First-principles data

crystal & symmetry & case & theory & surface energy [J/m²] \\
\hline
hexagonal SrAuAs & P6_3/mmc, No. 194 & (11-20) slab, d_slab = 6.7 Å & DFT (PBEsol) & 0.90 \\